Simulation summary

clean (0001) face of Al2O3 in the alpha phase, surface Al atom (bonded to 3 O, and to F of the adsorbate; 0.4 Å above the adsorbate-free surface's top heavy atom) beside reacted SF4 (split into F3S (on O) and F (on Al)), coverage 0.73 × 10¹⁴ cm⁻² / r2SCAN+rVV10 (remark: other products may be lower) / smallest bond length d(Al–O) 1.73 Å / maximum Al–O bond length 1.76 Å / interatomic distance of the Al-F bond (substrate to adsorbate) 1.70 Å